PBE predicts that cubic K2ZnZrO4 in F-43m, no. 216 has an effective mass of electrons of 0.51 m_0.
PBEsol predicts that orthorhombic GeSi2O6 in C222, no. 21 ((010)-plane biaxial strain: -1.6%) has an effective mass of electrons of 0.55 m_0.
PBEsol predicts that monoclinic Cu2PbO2 in C2/c, no. 15 ([001]–[010] shear strain: +1.12%) has an effective mass of electrons of 0.39 m_0.
PBE gives hexagonal La2O3 in P-3m1, no. 164 (remark: doubtful) an effective mass of electrons of 1.45 m_0.
PBEsol gives a 2D slab of As2S3 an effective mass of electrons of 0.89 m_0.
LAK gives GeSi9 in Cm (-1% uniaxial strain along [010]) an effective mass of electrons of 0.28 m_0.
r2SCAN predicts that tetragonal Cs2SrV4O12 in P4/mmm, no. 123 (uniaxially strained by +1.5% along [001]) has an effective mass of electrons of 2.41 m_0.
PBEsol predicts that orthorhombic BaPbZr2O6 in Pmm2, no. 25 has an effective mass of electrons of 0.67 m_0.
PBEsol predicts that orthorhombic GeO2 in Pccn, no. 56 ((001)-plane biaxial strain: +3%) has an effective mass of electrons of 0.37 m_0.
PBEsol gives AlBN2 in Pmc21 (+3% uniaxial strain along [100]) (remark: doubtful) an effective mass of electrons of 0.54 m_0.
PBEsol predicts that orthorhombic SnC2O6 in C222, no. 21 has an effective mass of electrons of 0.65 m_0.
PBE gives rhombohedral PbSi4C5 in R3m, no. 160 ((0001)-plane biaxial strain: +2.4%) an effective mass of electrons of 0.31 m_0.
PBE gives GeSiO4 in C2/m (at 1.5 GPa) an effective mass of electrons of 0.36 m_0.
PBE+D3 predicts that monoclinic Si3CO8 in C2, no. 5 ((001)-plane biaxial strain: +1.5%) has an effective mass of electrons of 0.69 m_0.
optB88-vdW predicts that TiSi3O8 in P3m1 (+4.5% biaxial strain in the (10-10) plane) (remark: doubtful) has an effective mass of electrons of 5.37 m_0.
r2SCAN predicts that monoclinic In2YAlN4 in Pm, no. 6 has an effective mass of electrons of 0.17 m_0.
PBE predicts that tetragonal MgCd2ZnSe4 in I-4, no. 82 ((001)-plane biaxial strain: -2.4%) has an effective mass of electrons of 0.11 m_0.
PBE predicts that orthorhombic ZrTiO4 in Pmmm, no. 47 (uniaxially strained by +1% along [001]) (remark: doubtful) has an effective mass of electrons of 1.09 m_0.
GFN1-xTB (tight binding) predicts that orthorhombic InB6N7 in Fmm2, no. 42 has an effective mass of electrons of 0.80 m_0.
LDA gives LiCaAlF6 (LiCAF) ((0001)-plane biaxial strain: +0.75%) an effective mass of electrons of 0.57 m_0.
r2SCAN gives SnTiSi2O8 in Cmmm (remark: doubtful) an effective mass of electrons of 1.98 m_0.
PBEsol gives tetragonal TaNbV2O10 in P4, no. 75 ([100]–[001] shear strain: +3.38%) (remark: doubtful) an effective mass of electrons of 0.94 m_0.
PBEsol gives rhombohedral Li2NbAsO6 in R3, no. 146 (+3% [0001] uniaxial strain, lateral dimensions fixed) an effective mass of electrons of 1.05 m_0.
vdW-DF-C09 predicts that orthorhombic Sn2GeSiO8 in Pmmm, no. 47 (uniaxially strained by -1.6% along [100]) has an effective mass of electrons of 0.20 m_0.